First-principles data

| Crystal | Case | Theory | Remark | Initial-state O 1s core-level binding energy shift relative to the O average in the defect-free film [eV] |
|---|---|---|---|---|
| non-crystalline In-Zn oxide of metal composition In:Zn = 1:2 | O atom (neighbours Zn at 2.01 Å (which has 4 O), Zn at 2.01 Å (4 O), Zn at 2.04 Å (4 O), In at 2.21 Å (6 O)), pristine, quenched model 7 | DFT (r2SCAN) | not checked against measurements; a learned potential made the glass | 0.26 |